With DFT-PBEsol, we obtain for the band of the umbrella of SiH3 bonded to O (one mode per cell) at the reacting site after the step O-H* + SiH3(NiPr2) → O-SiH3* + HNiPr2 on amorphous SiO₂ with a surface OH density of 4.1 nm⁻² (cell area 1.5 nm²) (remark: not checked against measurements; one small patch, and a learned potential made the glass; the product may have lower forms) an absolute IR intensity A per cell (E-field perpendicular to the surface) of 0.1 km/mol.